Calculated properties

* (101) CaLa4Zn5 surface (P4/mmm), 10.8 Å thick film: HSE06 hybrid DFT theoretical band-gap energy 0.0 eV